Calculated properties

- vacuum-separated Hf0.5Zr0.5O2 (010) slab containing 6 cation layers and constructed from the monoclinic structure (space group P21/c), Hf and Zr in alternate planes, with 3 H2O taken up on each face per 27 Å² cell: r2SCAN+rVV10 (remark: not checked against measurements; some molecules are loosely bound and turn easily; sensitive to the arrangement of H) mean M–(μ_3-O) bond distance on the face with the higher vacuum energy level 2.10 Å, mean QTAIM charge of O coordinated by 3 cations at the surface with the higher vacuum level -1.31 e, average bond length of OH bonded to 1 cation on the surface with the higher vacuum level 2.07 Å, mean q_Bader of OH bound to 1 cation (face with higher E_vac) -0.68 e, average cation–OH bond length for OH coordinated to 2 cations on the higher-vacuum-level face 2.14 Å, average Bader charge q(OH) at sites with 2 nearest-neighbour cations on the face of higher vacuum level -0.67 e
- cubic indium(III) phosphide (space group No. 216), interstitial hydrogen, charge +1, no free-carrier scattering, 1e20 defects/cm³: HSE06 (partly with r2SCAN force constants) + T-matrix and Boltzmann transport (remark: the same calculation in r2SCAN missed its lab check on dopants that give free carriers; the defect's scattering is probably a little low; rough, as an atom is too loosely held to be harmonic) phonon thermal conductivity at 200 K 31.8 W m⁻¹ K⁻¹, phonon thermal conductivity at 400 K 18.9 W m⁻¹ K⁻¹, phonon thermal conductivity at 600 K 13.3 W m⁻¹ K⁻¹
- process e⁻ + Co(SiCl3)(CO)3 → Co(CO)3 + SiCl3⁻ (dissociative attachment, gas phase): PBE0-D3(BJ)//ωB97X-D3(BJ) (remark: not checked against measurements; the double hybrid and the other functionals disagree) Eth (thermochemical, 0 K) -0.67 eV
- tetragonal (P4mm) BaTiO3(001) sandwiched between MoO2-terminated SrMoO3(001) electrodes under short-circuit conditions, 17 cation planes thick, ending in BaO, cubic perovskite SrMoO3 strained to fit the film, abrupt single-domain model: r2SCAN+rVV10 (remark: not checked against measurements) out-of-plane strain at the film center relative to bulk with the same in-plane lattice parameters -0.8 %, average out-of-plane polar cation–anion displacement in the bulk 0.14 Å
- amorphous phase of Si4O5N2, one CO2 molecule, at one cell's lowest site, centred 2.7 Å from the nearest atom of the undisturbed glass, closest contact C to O 2.74 Å: r2SCAN on r2SCAN+rVV10 geometries (remark: not checked against measurements; a learned potential made the glass; for the intact gas, which may also react with the glass) E_sol (vs. free gas, < 0 if bound) -0.08 eV
- zinc-blende gallium antimonide (space group No. 216), antimony-site boron: HSE06 + a hydrogenic model with r2SCAN's band mass (remark: an unsure finite-size correction; spin-orbit coupling matters here, and is left out) acceptor level (0/−1) above Ev 0.02 eV, acceptor level (0/−1) below Ec 0.86 eV, double acceptor level (−1/−2) above Ev 0.06 eV, double acceptor level (−1/−2) below Ec 0.81 eV
- reaction MoO2Br2* + SiCl3* → MoO2Br* + SiBrCl3* on Si-terminated hexagonal MoSi2(10-11): optB88-vdW//rev-vdW-DF2 (remark: the same calculation in rev-vdW-DF2 missed its lab check; the surface itself rearranges; a lower path, on which other bonds change too, may exist; further bonds break past the saddle) activation energy Ea (reference: reactants adsorbed separately) 0.94 eV
- α-cristobalite SiO2(101) surface with a single-silanol density of 4.9 nm⁻², reaction O-H* + SiMe3Cl + pyridine → O-SiMe3* + pyridine·HCl (first ligand exchange), 1.63 nm² cell: HSE06-D3(BJ)//r2SCAN+rVV10 (remark: r2SCAN+rVV10 missed its lab check on barriers) activation energy from the adsorbed state 1.09 eV, relative energy of the transition state (zero = separated reactants) -0.46 eV, ΔE‡_rev (adsorbed products) 1.27 eV, energetic span δE, max(Ej − Ei) with state j after state i, desorption included 1.09 eV
- rhodium acetylacetonate, Rh(acac)3, on clean Cu(111), coverage 0.67 per nm², intact: vdW-DF2 (remark: the same calculation in r2SCAN+rVV10 missed its lab check) E_slab+ads − E_slab − E_ads,free -0.50 eV
- reaction cyclo[C(CH2CH3)(SiH)CHCHCHCH]* → (EtCp)* + SiH* on Ni/Si-terminated NiSi(010) (axes b < a < c): optB88-vdW//rev-vdW-DF2 (remark: not checked against measurements) reaction energy with each species adsorbed separately -0.37 eV
- amorphous Al2O3 with 7.2 F per nm², reaction MoO2Cl2 → MoO2Cl* + Cl* at a full inhibitor layer of aniline (bound by aniline → aniline*; 0.9 per nm²), 1.11 nm² cell, gas at 10 Pa: transition-state theory on optB88-vdW//r2SCAN+rVV10 (remark: not checked against measurements; from a constrained structure, not a true saddle; in the adsorbed product the ligand only bridges to the surface; one patch of a glass that a learned potential made; the constraint may raise the top; the product can fall back, so it assumes a further step that takes 1 s; the slab has a lower form; with estimated vibrations) log₁₀ of the net reaction rate per surface site (s⁻¹) at 250 °C, side reactions ignored -8.2, log₁₀ of the net reaction rate per surface site (s⁻¹) at 400 °C, side reactions ignored -9.4, log₁₀ of the net reaction rate per surface site (s⁻¹) at 550 °C, side reactions ignored -10.0
- H3PO4-induced splitting of TiF3-OTi(OH)3 (TiO2 model cluster) at its Ti–O bond under aqueous conditions, 3 further explicit waters, etchant at 1 mol/L, a path on which the metal first binds the new group: ωB97M-V/SMD//B3LYP-D4 (remark: this method missed its lab check; the change with temperature is unreliable; the metal has fewer neighbors than in many solids, so may react far more easily than its film; the metal may hold too few waters; ωB97M-V's barriers on metals are below measured ones; forms with a further bridge, which can be much lower, were left out) maximum Gibbs energy rise from the reactants or any minimum to a later transition state at 80 °C 36.9 kJ mol⁻¹, lg(k/s⁻¹) per bond from Eyring theory at 80 °C and c(etchant) = 1 mol/L 7.4, maximum Gibbs energy rise from the reactants or any minimum to a later transition state at 160 °C 38.8 kJ mol⁻¹, lg(k/s⁻¹) per bond from Eyring theory at 160 °C and c(etchant) = 1 mol/L 8.3
- gaseous Zr(tBu)Cl3⁺, doublet, cation of: (tert-butyl)trichlorozirconium: ωB97X-D3(BJ) maximum Hirshfeld spin population on a single Cl atom 0.04
- silicon-I, complex formed by interstitial hydrogen and interstitial carbon, net spin 0 μB at charge +1 and 1 μB at charge 0: r²SCAN (remark: this method missed its lab check) donor level (+1/0) above Ev 0.31 eV, donor level (+1/0) below Ec 0.46 eV
- tetragonal-phase Hf0.5Zr0.5O2 (P42/nmc) with substitutional nitrogen on 6.25% of the anion sublattice and 3.12% of oxygen sites left empty as compensating vacancies, stress-free, one quasi-random Hf16Zr16O58N4 cell: HSE06 (remark: the same calculation in r2SCAN+rVV10 missed its lab check; the tetragonal cell is distorted, and is tetragonal only on average; the cell is held, and may deform if free) mean static dielectric constant at fixed strain 38.1, smallest principal value of εr^S (static) 22.3, intermediate principal static κ at fixed strain 44.3, largest principal low-frequency dielectric constant, clamped (fixed strain) 47.6
- ion-pair production in the gas phase (e + MoSF4 → MoF4⁺ + S⁻ + e): r2SCAN-D4//ωB97X-D3(BJ) (remark: not checked against measurements) Eth (thermochemical, 0 K) 11.31 eV
- gaseous TeMe(NHtBu): PBE0-D3(BJ) dipole moment of the molecule, μ 0.75 D, E_HOMO -5.76 eV, calculated ε_LUMO − ε_HOMO 5.07 eV, ZPVE 458.4 kJ mol⁻¹, standard entropy S° at 298 K 422 J/(mol K), wavenumber of the strongest IR-active mode in the harmonic approximation 1246 cm^-1
- Si-site-doped SiGe (F-43m) with 8.7×10²⁰ In atoms per cm³ (3.7% of that sublattice), ordered alloy, periodic array of neutral dopants, at the undoped r2SCAN lattice, no spin-orbit coupling: TASK on r2SCAN geometries (remark: not checked against measurements; the Fermi level is uncertain) EV − EF 0.353 eV, energy difference between the conduction band edge and the Fermi level (Ec − EF) 1.257 eV
- post-reactive complex for NbI5 + AlH3 → NbHI4 + AlH2I (ligand exchange, gas phase), singlet: ωB97X-D3(BJ) entropy difference ΔS vs. free reactants (298 K, 1 bar) -141.3 J/(mol K), r_Nb–Al (extra reactant–reactant bond) 3.04 Å, Nb-Al MBO (additional reactant–reactant bond) 0.29, r_Nb–H (extra reactant–reactant bond) 1.84 Å, Nb-H MBO (additional reactant–reactant bond) 0.49, r_I–Al (extra reactant–reactant bond) 2.57 Å
- clean Si(001)-2×1, strained by −3.0% in its plane, reaction C (adatom) + Si (top layer) → C (top layer) + Si (adatom) (incorporation of an adatom), 2.22 nm² cell: RPBE//r2SCAN+rVV10 (remark: not checked against measurements) energy change on incorporation (negative if favorable) -0.65 eV
- bare Re(0001) surface, etch step CH3Cl(g) → CH3 (on 3 Re) + Cl (on 3 Re) (CH3Cl breaking its C-Cl bond), 1.05 nm² cell: r2SCAN+rVV10 Bader charge of the reacting C atom in the activated complex -0.03 e, Bader charge of the reacting Cl atom in the activated complex -0.47 e
- O-precovered Ru(0001) (0.25 ML, hcp sites, 2×2), C atom (in C2H5Zn; bonded to 3 H and C) of the adsorbed product of the step ZnEt2 → ZnEt* + Et*, coverage 0.99 per nm²: r2SCAN on r2SCAN+rVV10 geometries (remark: the product may have lower forms) ground-state QTAIM charge of C 0.05 e
- otherwise H-saturated Ge(110), reaction PH3(g) → PH2* + H* (dissociative adsorption) at two bonded surface atoms (bare Ge and bare Ge), 1.36 nm² cell: HSE06-D3(BJ)//r2SCAN+rVV10 with a ωB97M-V cluster correction (remark: not checked against measurements) E_ads before reaction (negative = bound) -0.90 eV, reaction energy ΔE, separated reactants → product -1.73 eV
- amorphous indium zinc oxide with an atomic In:Zn ratio of 1:1, O atom (of a hydroxyl; neighbours Zn at 2.02 Å (which has 4 O), In at 2.21 Å (6 O), Zn at 2.27 Å (5 O); H at 0.990 Å; 0.99 Å from the defect) at interstitial H (charge +1; as a hydroxyl; nearest metals Zn at 2.4 Å, In at 2.5 Å, Zn at 2.6 Å, In at 2.6 Å and In at 2.7 Å): LAK with a full core hole on r2SCAN geometries (remark: such values missed their lab check; a learned potential made the glass) ΔE_onset (O K-edge XAS, relative to the same atom without the defect) 1.62 eV, E_centroid(with defect) − E_centroid(without defect) for the same atom's O K-edge absorption 1.00 eV